Task: estimate the r2SCAN+rVV10 result for wurtzite Al₀.₆₇Sc₀.₃₃N(0001) grown on Mo(110) and capped with W(110), under short-circuit conditions (8 cation planes thick, ordered alloy with zigzag chains of the rarer cation, bcc Mo and bcc W strained to fit the film, abrupt single-domain model, polarized away from the top interface, at the interface that the polarization points away from) (remark: not checked against measurements).
Answer: area-normalised count of contacts from film nitrogen to electrode tungsten 18.1 per nm², minimum d(N–W) across the interface (film N, electrode W) 2.05 Å, mean interfacial bond length between film N and electrode W 2.31 Å, area-normalised count of contacts from film aluminum to electrode tungsten 18.1 per nm², minimum d(Al–W) across the interface (film Al, electrode W) 2.68 Å and mean interfacial bond length between film Al and electrode W 3.05 Å

Task: estimate the r2SCAN on HSE06 geometries result for a Kᵢ center in quartz (SiO₂) (P3₂21, no. 154) (charge 0, spin 1/2, about C1 symmetry, nucleus: O with 2 Si at 1.60 to 1.61 Å, 3.59 Å from the atom with the most spin, mean of 2 alike) (remark: this charge is never the stable one; in a test radical the isotropic part was over 25% off the all-electron value).
Answer: ¹⁷O isotropic hyperfine coupling constant -17.2 MHz and uniaxial hyperfine constant b of the oxygen-17 nucleus (A∥ = a + 2b) -1.36 MHz

Q: What does DFT-r2SCAN give for H interstitial in an amorphous In-Sn mixed oxide (In:Sn = 9:1 by moles of metal) (mean of the samples) (remark: a learned potential made the glass; not checked against measurements; the RPA puts such levels lower in energy; some of its traps are shallow in r2SCAN, and may ionise in a larger cell)?
A: The (+1/-1) charge transition level below the conduction band minimum, between the most stable site of each charge state is -1.29 eV.

Task: estimate the ωB97M-V/C-PCM//B3LYP-D4 with no outer waters result for the aqueous equilibrium [Pb(H3SiO4)(H2O)3]⁺ + H3SiO4⁻ ⇌ [Pb(H3SiO4)2(H2O)2] + H2O (ligand, in any protonation state: silicate) (remark: the same calculation in ωB97M-V/SMD missed its lab check).
Answer: decadic logarithm of the complexation constant at 25 °C 14.7

Task: estimate the DFT-r2SCAN result for bulk GaSb (F-43m) in which 3.12% of the gallium sites are occupied by silicon (impurity density 5.5×10²⁰ cm⁻³) (periodically repeated neutral impurity, at the pure host's r2SCAN+rVV10 lattice constants, SOC not included) (remark: not checked against measurements).
Answer: E_c(L) − E_CBM in the undoped host 0.194 eV, L-valley energy shift with respect to the CB edge due to doping -0.001 eV, CBM-referenced energy of the pristine host's conduction valley at 0.81 of the Γ→X path 0.557 eV and doped-minus-undoped energy of the conduction valley at fraction 0.81 along Γ–X, each referenced to its own band edge 0.017 eV

Q: What does HSE06 on r2SCAN geometries give for an O atom (bonded to 2 In, 1 Ga and 1 Zn; 3.12 Å from the defect) at interstitial H (charge -1; as a hydroxyl; nearest metals Zn at 2.4 Å, Zn at 2.6 Å, Ga at 2.7 Å, In at 2.7 Å and In at 3.0 Å) in amorphous In-Ga-Zn-O (In:Ga:Zn = 3:2:1) (remark: such values missed their lab check; a learned potential made the glass; metals trap two of the electrons, and in HSE06 such forms are almost never as stable as charge +1; includes a lasting rearrangement of the glass)?
A: The NQCC C_Q for ¹⁷O is 3.01 MHz.

Task: estimate the LC-ωPBE-D3(BJ)/SMD//B3LYP-D4 result for the aqueous-phase oxidation of SiF₃-SiH₃ (a model cluster for silicon) by ClO⁻ at the Si-Si bond (microsolvated by 3 additional H2O, etchant at 1 M, multistep oxidative route, not the lowest identified) (remark: this method missed its lab check; rough, as a constrained structure stands in for a saddle; only the oxidant's O transfer was searched, and its Cl transfer may be much faster).
Answer: largest free energy barrier at 25 °C measured from the reactants or any preceding minimum 65.1 kJ mol⁻¹

Q: What does DFT-r2SCAN give for one B atom captured by the V monovacancy in VC (Fm3̄m, no. 225) (B adjacent to 4 C, with C of the host shifted off the regular lattice sites) (remark: run without spin, though r2SCAN would give the crystal moments; rough, from a coarse k-mesh)?
A: The trace of the relaxation volume tensor is 0.1 Å³.

Q: What does DFT-r2SCAN give for an O atom (bonded to 2 Ga and 1 Zn; to 3 Ga without the defect; 1.63 Å from the defect) at an O vacancy (charge +2; the missing O was bonded to 2 Ga and 1 Zn; nearest metals Ga at 2.0 Å, Ga at 2.1 Å, Zn at 2.1 Å, Ga at 2.2 Å and Ga at 3.2 Å) in a-Ga-Zn-O (cation ratio Ga:Zn = 1:1) (remark: not checked against measurements; a learned potential made the glass; includes a lasting rearrangement of the glass; without the cell's charged background, about 0.2 eV higher per unit of positive charge; with the core hole its sign may differ)?
A: The O 1s binding energy shift in the initial-state approximation, relative to the O mean in the pristine film is -0.25 eV and the defect-induced initial-state shift in the O 1s binding energy of the same atom is -0.63 eV.

Task: estimate the r2SCAN+rVV10 with HSE06 band edges result for Re on Al's site in Al2SbAs (P-4m2) (an ordered alloy).
Answer: lowest stable charge state 0.00 e

Q: What does DFT-HSE06 give for N on O's site near the interface of SiO2 on Si3N4 (0.3 Å into the amorphous SiO2 from interface 2, at a site bonded to 2 Si) (remark: one site in one model; this method missed its lab check)?
A: The trap energy E_T − E_V for the 0/-1 transition, with respect to the a-Si₃N₄ valence band is 0.45 eV, the depth of the (0/-1) defect level below the conduction band edge of amorphous Si₃N₄ is 4.00 eV, the trap energy E_T − E_V for the 0/-1 transition, with respect to the a-SiO₂ valence band is 2.78 eV and the depth of the (0/-1) defect level below the conduction band edge of amorphous SiO₂ is 4.69 eV.

Q: What does r2SCAN on HSE06 geometries give for the Mg_Si-B_Si associate in 4H-SiC (P6₃mc, no. 186) (4H polytype, charge -2, spin 1/2, on the quasi-cubic site of Si and the quasi-cubic site of Si, about C1 symmetry, nucleus: C with 1 B at 1.67 Å, 2 Si at 1.87 to 1.88 Å and 1 Mg at 2.20 Å, with the most spin) (remark: in a test radical the isotropic part was over 25% off the all-electron value)?
A: The isotropic HFCC for ¹³C is 100 MHz and the ¹³C anisotropic hyperfine parameter b (A∥ = a + 2b) is 55.1 MHz.

Q: What does r2SCAN on r2SCAN+rVV10 geometries give for a W atom (in Cl4W; bonded to 4 Cl, and to 2 O of the surface) of reacted WCl5 (split into Cl4W (on Mo and O) and Cl (on Mo)) on Mo(110)-(2×1)-O (θ = 1/2, 3-fold hollow sites) (adsorbed at an areal density of 0.89/nm²) (remark: other products may be lower; may include a change of magnetic state)?
A: The W Bader charge (core-hole state, incl. hole charge) is 1.69 e, the W local magnetic moment (spin part, with core hole) is -1.55 μB and the Bader electron gain ΔN of the adsorbate in response to core ionization (overestimates the transferred charge) is 1.20.

Task: estimate the HSE06-D3(BJ)//r2SCAN+rVV10 result for the etch reaction PdCl2(s) + en(g) → PdCl2(en)(g) (en = ethylenediamine) of solid PdCl₂ (Pnnm) (remark: only r2SCAN+rVV10 has a lab check's verdict).
Answer: overall energy of reaction per atom etched -0.05 eV

Task: estimate the transition-state theory on r2SCAN+rVV10 result for the reaction Ti-O + CH3OH → Ti-OCH3 + H-O of one molecule with one Ti-O bond in amorphous TiO₂ network (one scissile bond of 1.84 Å selected for a low-lying transition state, with 6 O around the target Ti and 2 Ti around the leaving O, whose other bond is at 101° to it) (remark: not checked against measurements; a learned potential made the glass; other bonds change too; the search is unsure in glasses with a metal; no tunnelling or back reaction).
Answer: log10 of the rate constant in s⁻¹ from the pre-reaction complex at 400 °C 10.9 and log10 of the rate constant in s⁻¹ from the pre-reaction complex at 900 °C 11.8

Task: estimate the B3LYP-D4/C-PCM result for the third transition state in the aqueous oxidation of the Si-Si bond of SiF3-SiH2PH2 (a cluster model of phosphorus-doped silicon) by H2O2 (3 further explicit waters, etchant at 1 mol/L, multistep oxidation; at this point: Si-O forms, Si-Si breaks, O-O breaks and H transfer).
Answer: Si–Si distance to the leaving group 2.455 Å and absolute value of the imaginary frequency 408 cm⁻¹

Task: estimate the G0W0@ωB97X-D3(BJ)//ωB97X-D3(BJ) result for gaseous Ga(CH2Ph)Cl2 (name: (benzyl)dichlorogallium) (remark: not checked against measurements).
Answer: binding energy of occupied level 2, counted from the highest, with levels of like energy grouped 9.5 eV, binding energy of occupied level 3, counted from the highest, with levels of like energy grouped 11.3 eV, binding energy of occupied level 4, counted from the highest, with levels of like energy grouped 11.6 eV, binding energy of occupied level 5, counted from the highest, with levels of like energy grouped 12.1 eV, binding energy of occupied level 6, counted from the highest, with levels of like energy grouped 12.4 eV and binding energy of occupied level 7, counted from the highest, with levels of like energy grouped 12.4 eV

Task: estimate the r2SCAN+rVV10 result for an unsupported ultrathin film of alpha-phase Al₂O₃ (corundum, R3̄c) consisting of 7 cation layers parallel to (0001) (La-doped, 1 La for Al per 78 Å² cell, dopants in the second cation plane, bare, 2 × 2 lateral supercell, indexing cell 4.8 × 4.8 × 13.0 Å) (remark: this method missed its lab check).
Answer: segregation energy E_seg relative to the centre of the film (negative if favourable) -1.540 eV per La

Task: estimate the r2SCAN-D4//ωB97X-D3(BJ) result for the ligand redistribution GeH₂(CH₂CH₃)₂(g) + Zn(C₂H₅)₂(g) → GeH(CH₂CH₃)₃(g) + ZnH(C₂H₅)(g) (remark: not checked against measurements).
Answer: reaction enthalpy ΔH_r (298 K) -12.2 kJ mol⁻¹

Q: What does optB86b-vdW on r2SCAN geometries give for Mg diffusion via vacancies in W₂C (P3̄1m, no. 162) (substitutional on the W site, paired with V_W) (remark: not checked against measurements)?
A: The impurity–vacancy binding energy (positive if attractive) is 0.06 eV.

Task: estimate the LAK on r2SCAN geometries result for Cl-doped wurtzite CdS (P6₃mc) with Cl on 1.39% of the S sites (2.8×10²⁰ cm⁻³) (periodically repeated neutral impurity, at the pure host's r2SCAN+rVV10 lattice constants, SOC not included) (remark: not checked against measurements).
Answer: VBM energy of the doped crystal relative to the pristine VBM, after alignment at the host cores -0.021 eV, fraction of spectral weight preserved at the valence band edge 98 %, atom-projected weight of Cl at the valence band edge E_V 0.1 %, change in CBM energy due to doping, with the host atom cores as reference -0.038 eV, Bloch character retained by the conduction band edge 99 % and fraction of the conduction band edge state on chlorine 0.6 %

Task: estimate the ωB97M-V//ωB97X-D3(BJ) result for the ligand redistribution Mo(C₂H₅)Cl₃(g) + Zn(C₂H₅)₂(g) → Mo(C₂H₅)₂Cl₂(g) + Zn(C₂H₅)Cl(g).
Answer: Eckart transmission coefficient for the highest-energy transition state at 100 °C 1, Eckart transmission coefficient for the highest-energy transition state at 200 °C 1, Eckart transmission coefficient for the highest-energy transition state at 300 °C 1 and Eckart transmission coefficient for the highest-energy transition state at 400 °C 1

Q: What does r2SCAN with semicore states give for an O atom (bonded to 1 In and 2 Ga at 1.80 to 2.17 Å) in a-In-Ga-O (cation ratio In:Ga = 1:5) (non-defective cell, melt-quench realization 4) (remark: such values missed their lab check; a learned potential made the glass)?
A: The NQCC C_Q for ¹⁷O is -4.61 MHz.

Task: estimate the HSE06 (partly with r2SCAN force constants) + T-matrix and Boltzmann transport result for Zr on B's site in BN (F-43m) (neutral, 1 unpaired electron, 1e20 defects/cm³) (remark: the same calculation in r2SCAN missed its lab check; leaves out scattering by the defect's spin or reorientation; from a small supercell, whose images affect the defect strongly; the force constants are rough).
Answer: mean phonon-defect scattering rate τ⁻¹ at a frequency of 3 THz 32 ns⁻¹, mean phonon-defect scattering rate τ⁻¹ at a frequency of 4 THz 470 ns⁻¹, mean phonon-defect scattering rate τ⁻¹ at a frequency of 6 THz 78 ns⁻¹, mean phonon-defect scattering rate τ⁻¹ at a frequency of 8 THz 59 ns⁻¹, mean phonon-defect scattering rate τ⁻¹ at a frequency of 12 THz 130 ns⁻¹ and mean phonon-defect scattering rate τ⁻¹ at a frequency of 16 THz 150 ns⁻¹

Q: What does r2SCAN+rVV10 give for the etch step (*Ge)GeH2F + HF(g) + H2O(g) → *GeH + GeH2F2(g) + H2O(g) (HF breaking the last Ge-Ge back bond, with H2O as the proton's relay) on Ge(111), with one H on each top Ge atom (1.25 nm² cell) (remark: the saddle covers only part of the step)?
A: The zero-point vibrational energy (ZPVE) correction to the barrier height from the adsorbed state is 0.02 eV and the ZPE correction to the transition-state energy relative to the separated reactants is 0.17 eV.

Q: What does one-shot HSE06 on r2SCAN+rVV10 orbitals and geometries give for a free-standing (011) slab of polar orthorhombic (Pca21) Hf₀.₅Zr₀.₅O₂ with 8 cation layers (c-axis polarization, alternating hafnium and zirconium planes, HCl uptake of 3 per 37 Å² per side) (remark: not checked against measurements; includes the effect of the field from its faces' net charge; it may have no barrier to the lower form; only metastable)?
A: The slab energy in excess of the bulk crystal and free HCl at 0 K, divided by the total area of both surfaces is -0.009 J/m2 and the energy measured from the monoclinic (P21/c) bulk and a reservoir of free HCl at 0 K is 63.4 meV per cation.

Task: estimate the r2SCAN ΔSCF on r2SCAN+rVV10 geometries result for a surface Ga atom (bonded to 4 O, and to N of the adsorbate; 1.1 Å below the adsorbate-free surface's top heavy atom) beside the adsorbed product of the step O-Ga(NMe2)2* + H2O → O-Ga(NMe2)(OH)* + HNMe2 (earlier: Ga(NMe2)3 monomer binds at O-H and loses NMe2 as HNMe2) on a-InGaZnO₄ (6.9 OH/nm²) (adsorbed at an areal density of 0.86/nm²) (remark: its lab check passed, but had no case like this; one small patch, and a learned potential made the glass; the surface is metastable, as it has a lower form; the product may have lower forms).
Answer: Ga 2p3/2 BE shift from the substrate signal 0.28 eV, initial-state contribution to the Ga 2p3/2 core-level shift relative to the substrate peak 0.03 eV and screening component of the substrate-referenced gallium 2p3/2 binding-energy shift 0.25 eV

Task: estimate the RPBE//rev-vdW-DF2 result for COOH adsorbed on O-precovered Ru(0001) with 5.9 O atoms per nm² (1.02 nm² surface supercell) (remark: the same calculation in rev-vdW-DF2 missed its lab check on clean surfaces).
Answer: ΔE_f (vs. H₂O(g), CH₄(g), H₂(g)) 2.24 eV and ΔE_ads relative to the clean surface (positive = weaker adsorption) 0.37 eV

Task: estimate the binary-encounter-Bethe (BEB) theory on G0W0 levels//ωB97X-D3(BJ) result for gaseous H3PO4 (name: phosphoric acid) (remark: not checked against measurements).
Answer: total electron-impact ionization cross section Q_ion(12 eV) 0.0318 Å², total electron-impact ionization cross section Q_ion(15 eV) 0.573 Å², total electron-impact ionization cross section Q_ion(20 eV) 2.27 Å², total electron-impact ionization cross section Q_ion(30 eV) 5.30 Å², total electron-impact ionization cross section Q_ion(50 eV) 8.42 Å² and total electron-impact ionization cross section Q_ion(70 eV) 9.52 Å²

Q: What does DD-PBE0 on HSE06 geometries give for P on O's site in bixbyite In2O3 (Ia-3) (charge +2, spin 1/2, about C1 symmetry, nucleus: P with 1 O at 1.61 Å and 3 In at 2.36 to 2.74 Å, part of the defect and with the most spin) (remark: this charge is never the stable one)?
A: The net unpaired spin inside the atomic Voronoi polyhedron is 0.599 electrons.

Q: What does RPBE//rev-vdW-DF2 give for the reaction Si2H6* → SiH3SiH2* + H* on Si-terminated C54-TiSi2(111) precovered with 5.9 I per nm² (1.36 nm² cell) (remark: the surface itself rearranges; the layer rearranges into a higher form than its reference, and a lower one may exist; the layer has a lower arrangement that the search missed)?
A: The reverse reaction barrier with respect to separately adsorbed products is 0.52 eV.

Task: estimate the r2SCAN on r2SCAN+rVV10 geometries result for the adsorbed product of the step O-H* + Zr(NMe2)4 → O-Zr(NMe2)3* + HNMe2 on hydroxylated (001) surface of monoclinic ZrO₂ with 7.5 bridging OH groups per nm² (adsorbed at an areal density of 0.93/nm²) (remark: the product may have lower forms).
Answer: adsorption-induced vacuum level shift ΔE_vac (relative to the surface without adsorbate) -0.48 eV